crystal; space group; system; functional; result
HfZrO4 (HZO); Pc, monoclinic; yttrium atom occupying a zirconium lattice site next to a nitrogen atom occupying an oxygen lattice site, polar orthorhombic phase, Hf and Zr in alternate (001) planes, charge +1, at a 3-fold site of O, C1 symmetry, atom: the defect's N, with 1 O, 2 Hf and 1 Y as neighbours; r²SCAN; "Einstein frequency along the stiffest axis (all other atoms fixed) 821 cm-1; Einstein-oscillator wavenumber ν̃_E for one atom vibrating along its second-stiffest axis in an otherwise rigid lattice 577 cm-1; Einstein wavenumber along the softest principal axis (all other atoms fixed) 345 cm-1"
wurtzite aluminum nitride; P63mc, hexagonal; phosphorus atom occupying an aluminum lattice site, charge 0, C3v symmetry, atom: the defect's P, with 3 N as neighbours; RPBE at r²SCAN's lattice; Einstein frequency along the stiffest axis (all other atoms fixed) 460 cm-1
zinc-blende InP; F-43m; Si on P's site, charge -1, Td symmetry, atom: the defect's Si, with 4 In as neighbours; r²SCAN; "Einstein frequency along the stiffest axis (all other atoms fixed) 336 cm-1; Einstein-oscillator wavenumber ν̃_E for one atom vibrating along its second-stiffest axis in an otherwise rigid lattice 335 cm-1; Einstein wavenumber along the softest principal axis (all other atoms fixed) 335 cm-1"
polar orthorhombic hafnia; Pca21, orthorhombic; interstitial hydrogen next to a tantalum atom occupying a hafnium lattice site, charge -2, C1 symmetry, atom: the defect's H, with 1 Ta, 3 O and 2 Hf as neighbours; r²SCAN; "Einstein frequency along the stiffest axis (all other atoms fixed) 1892 cm-1; Einstein-oscillator wavenumber ν̃_E for one atom vibrating along its second-stiffest axis in an otherwise rigid lattice 1309 cm-1; Einstein wavenumber along the softest principal axis (all other atoms fixed) 843 cm-1"
CuAu-I ordered InGaAs2; -; tellurium atom occupying an arsenic lattice site next to a carbon atom occupying an arsenic lattice site, In and Ga in alternate (001) planes (the real alloy is mostly random), charge 0, Cs symmetry, atom: the defect's C, with 2 Ga and 2 In as neighbours; r²SCAN; "Einstein frequency along the stiffest axis (all other atoms fixed) 556 cm-1; Einstein-oscillator wavenumber ν̃_E for one atom vibrating along its second-stiffest axis in an otherwise rigid lattice 527 cm-1; Einstein wavenumber along the softest principal axis (all other atoms fixed) 505 cm-1"
h-boron nitride; -; interstitial hydrogen next to an oxygen atom occupying a nitrogen lattice site, at the measured lattice, charge 0, Cs symmetry, atom: the defect's H, with 1 B as neighbours; r²SCAN; "Einstein frequency along the stiffest axis (all other atoms fixed) 2564 cm-1; Einstein-oscillator wavenumber ν̃_E for one atom vibrating along its second-stiffest axis in an otherwise rigid lattice 1125 cm-1; Einstein wavenumber along the softest principal axis (all other atoms fixed) 1038 cm-1"
HfSiO4; I41/amd; Al on Si's site next to N on O's site, charge +3, C1 symmetry, atom: the defect's N, with 1 O as neighbours; r²SCAN; "Einstein frequency along the stiffest axis (all other atoms fixed) 1328 cm-1; Einstein-oscillator wavenumber ν̃_E for one atom vibrating along its second-stiffest axis in an otherwise rigid lattice 271 cm-1; Einstein wavenumber along the softest principal axis (all other atoms fixed) 210 cm-1"
m-zirconium dioxide; -; calcium atom occupying a zirconium lattice site next to a carbon atom occupying an oxygen lattice site, charge +4, at a 3-fold site of O, C1 symmetry, atom: the defect's C, with 3 O and 3 Zr as neighbours; r²SCAN; "Einstein frequency along the stiffest axis (all other atoms fixed) 1328 cm-1; Einstein-oscillator wavenumber ν̃_E for one atom vibrating along its second-stiffest axis in an otherwise rigid lattice 1253 cm-1; Einstein wavenumber along the softest principal axis (all other atoms fixed) 733 cm-1"